First-principles data

Crystal, Symmetry, System, observed, Theory, Remark, Result
NaErO2, C2/c, "Er vacancy, site 4e at 0 0.31 0.25, in the growth that favours it most", -, r²SCAN with HSE06 band edges, further charges may be stable, "E_f(q = +3, E_F = E_VBM) 4.17 eV; E_f(q = +2, E_F = E_VBM) 3.93 eV; E_f(q = +1, E_F = E_VBM) 4.26 eV; E_f(q = 0, E_F = E_VBM) 5.31 eV; E_f(q = -1, E_F = E_VBM) 6.89 eV; E_f(q = -2, E_F = E_VBM) 7.09 eV"
Ca2V3O8, C2/m, "(31-1) surface, ending in 2 O over VO", -, r²SCAN+U, -, energy of occupied surface states above the valence band maximum 0.24 eV; direction-averaged surface stress (tensile positive) 0.5 N/m
Cu2GaAl3, P-4m2, -, -, r²SCAN, -, minimum copper–aluminum bond distance d_min 2.48 Å; minimum copper–gallium bond distance d_min 2.49 Å
15R-zinc monosulfide, -, "(11-20) surface, outermost layer ZnS, subsurface ZnS, from the bulk band edges", ZnS (phase not stated): ionisation energy 7.5 eV, HSE, -, ionization energy 6.75 eV
LiTlS, P4/nmm, "interstitial H, in the growth that favours it most", -, r²SCAN+rVV10 with HSE06 band edges, -, "E_f(q = +1, E_F = E_VBM) 0.12 eV; E_f(q = -1, E_F = E_VBM) 2.93 eV"
LaNiO3, #167, -, -, r²SCAN, -, saturation magnetization 0.21 T; spin polarisation at the Fermi level 100 %
Cu2O15V6, #2, -, -, r²SCAN+U, -, computed E_g 0.00 eV
Cu2MoS4, P-42m, V on Cu's site, -, r²SCAN+rVV10 with HSE06 band edges, further charges may be stable, number of unpaired electrons in the +1 charge state 1; number of unpaired electrons in the 0 charge state 0.00; number of unpaired electrons in the -1 charge state 1
Ge3SiTi4, #11, dilute solid solution of barium, -, r²SCAN, it replaces Ti; with a chemical potential of -1.33 eV for the replaced atom, enthalpy of solution from the pure element 3.94 eV
SSeSi, #12, "(001) surface, outermost layer Se, subsurface S", -, r²SCAN+rVV10, -, perpendicular relaxation of the outermost selenium atoms away from the slab's central plane 0.08 Å
SiAsS, P-1, -, -, r²SCAN+rVV10, -, energy cost of exfoliation per unit area (ΔE_exf) 15.5 meV Å⁻²; E_exf 66 meV/atom; monolayer ionization potential 5.81 eV; χ (monolayer) 3.74 eV
CaF4Pd, #140, -, -, r²SCAN, -, formation energy -2.82 eV/atom
elemental silicon (Si), -, "Ta_i migration, q = +1, unpaired electrons: 2", -, HSE, -, migration energy for three-dimensional diffusion 2.32 eV
CaO4Sr, #5, "(10-2) surface, outermost layer O, subsurface O and SrCa, from the bulk band edges", -, r²SCAN, -, ionization energy 5.18 eV
T2-Al2C2Mg, #164, "Mg-site vanadium, in the growth regime where the defect forms most readily", -, r²SCAN with HSE06 band edges, -, E_form (E_F at midgap) 1.33 eV
Cu2RbS4V, #40, "vanadium antisite on the Cu site, Wyckoff 4b, (x, y, z) = (0.25, 0.4, 0.25)", -, r²SCAN with HSE06 band edges, further charges may be stable, (+1/+2) level relative to the valence band maximum 0.01 eV; (+1/+2) level's depth below the conduction band minimum 2.14 eV; (0/+1) level relative to the valence band maximum 0.88 eV; (0/+1) level's depth below the conduction band minimum 1.26 eV; (−1/0) level relative to the valence band maximum 1.79 eV; (−1/0) level's depth below the conduction band minimum 0.36 eV
CrTiMoO6, P42nm, "(210) surface, ending in 3 O over CrTiMo, from the bulk band edges", -, r²SCAN+U, -, ionization energy 6.68 eV
Cs3LiO16Ti7, #1, "V_O, at (0.15, 0.44, 0.23), Wyckoff 1a", -, r²SCAN with HSE06 band edges, further charges may be stable, zero-phonon energy for hole capture at a centre of charge +1 3.54 eV; structural relaxation energy after a defect of charge +1 captures a hole 1.07 eV; mean phonon energy E_ph for capture of a hole by the +1 charge state 79 meV; lower limit of the Huang-Rhys parameter for hole capture at q = +1 13.4; classical NMP hole-capture barrier (initial charge state +1) 1.43 eV; PL peak position for radiative hole capture by the +1 charge state 2.47 eV
F6MgZn2, #136, "(001) surface, outermost layer ZnF2, subsurface MgF2", -, r²SCAN, -, perpendicular relaxation of the outermost fluorine atoms away from the slab's central plane 0.03 Å; perpendicular relaxation of the outermost zinc atoms away from the slab's central plane -0.20 Å
O6Sb2W, #2, "(100) surface, outermost layer Sb, subsurface O and O", -, r²SCAN, -, surface energy per unit area 0.44 J m-2
BaPtSi3, #107, "(101) surface, outermost layer half a layer of Ba, subsurface Si", -, r²SCAN, -, mean surface excess energy per unit area 0.95 J m-2; tensile surface stress averaged over both faces and all in-plane directions 2.0 N/m
ZrSiO4, I41/amd, vacancy of O next to a vacancy of O, -, HSE, -, metastable (−1/0) level relative to the valence band maximum 5.85 eV; metastable (−1/0) level's depth below the conduction band minimum 0.60 eV; metastable (−2/−1) level relative to the valence band maximum 5.84 eV; metastable (−2/−1) level's depth below the conduction band minimum 0.61 eV
Li3BS3, Pnma, S vacancy, -, DD-RSH-CAM, -, (+1/+2) level relative to the valence band maximum 2.46 eV; (+1/+2) level's depth below the conduction band minimum 2.99 eV; (0/+1) level relative to the valence band maximum 2.51 eV; (0/+1) level's depth below the conduction band minimum 2.94 eV; (−1/0) level relative to the valence band maximum 5.02 eV; (−1/0) level's depth below the conduction band minimum 0.44 eV
AsRuTe, #14, "F_Te, in the growth regime where the defect forms most readily", -, r²SCAN with HSE06 band edges, further charges may be stable, E_form (E_F at midgap) 1.78 eV
Ba3BrInSe4, #140, "K_Ba, 8h site at (0.15, 0.65, 0)", -, r²SCAN+rVV10 with HSE06 band edges, further charges may be stable, "no-phonon line energy for electron trapping by the defect in charge state 0 2.49 eV; reorganization energy for electron capture by the q = 0 defect 0.95 eV; average phonon energy for electron capture in charge state 0 16 meV; Huang–Rhys factor S (lower bound, electron capture, q = 0) 57.3; classical CC-diagram barrier to nonradiative electron trapping by a defect of charge 0 0.63 eV; emission peak energy for radiative electron capture in charge state 0 1.55 eV"
La4MnSe7, #8, "(010) surface, outermost layer La4MnSe7, subsurface La4MnSe7", -, r²SCAN+rVV10, -, computed surface band gap 0.71 eV
Cd5S4Te, #119, N_Te, -, r²SCAN+rVV10 with HSE06 band edges, further charges may be stable, (−1/0) level relative to the valence band maximum 0.26 eV; (−1/0) level's depth below the conduction band minimum 1.12 eV
mitscherlichite (K2CuCl4·2H2O), -, "(100) surface, outermost layer 2 Cl, subsurface 2 H", -, r²SCAN, -, energy of occupied surface states above the valence band maximum 0.27 eV; direction-averaged surface stress (tensile positive) 0.1 N/m
quadruple perovskite YCu3Fe4O12, Im-3, -, -, r²SCAN+U, -, minimum copper–oxygen bond distance d_min 1.86 Å; minimum iron–oxygen bond distance d_min 1.99 Å; minimum yttrium–oxygen bond distance d_min 2.58 Å
V5Te8, C2/m, "(001) surface, ending in half a plane of V over Te", -, r²SCAN+rVV10, -, surface energy per unit area 0.69 J m-2
AsGePZn, #9, "H_i, in the growth regime where the defect forms most readily", -, r²SCAN with HSE06 band edges, -, "E_f(q = +1, E_F = E_VBM) 1.07 eV; E_f(q = 0, E_F = E_VBM) 2.56 eV; E_f(q = -1, E_F = E_VBM) 2.97 eV"
SrZr0.625Hf0.375O3, #62, random solid solution, -, HSE, -, computed E_g 5.58 eV